First-principles data

Crystal, System, Theory, Remark, Distortion energy of the surface on adsorption [eV], Deformation energy of the adsorbate [eV], "Adsorbate-slab interaction energy, excluding deformation energies [eV]", Nonlocal dispersion contribution to the adsorption energy [eV]
"MoF6 adsorbate on a clean NiSi(010) substrate, space group Pnma (No. 62, standard setting), b shortest", "molecular adsorption, coverage 0.89 nm⁻²", r²SCAN+rVV10, "partly dissociated, with a bond stretched by over 18%; the thin slab distorts; the surface is metastable, as it has a lower form; at best metastable, as a reacted form is lower in r2SCAN+rVV10", 0.16, 3.37, -7.08, -0.33
Mo(NtBu)2(NMe2)2 adsorbed on bare Co(0001), "coverage 0.68 per nm², intact", r²SCAN+rVV10, "partly dissociated, with a bond stretched by over 18%", 0.82, 5.62, -9.25, -1.70
Mo(CO)6 on clean monoclinic HfO2(-111), "molecular adsorption, coverage 0.76 nm⁻²", r²SCAN+rVV10, -, 1.54, 1.97, -5.04, -0.63
EtOH adsorbed on bare Pd(111), "coverage 0.95 per nm², intact", r²SCAN+rVV10, -, 0.01, 0.02, -0.87, -0.32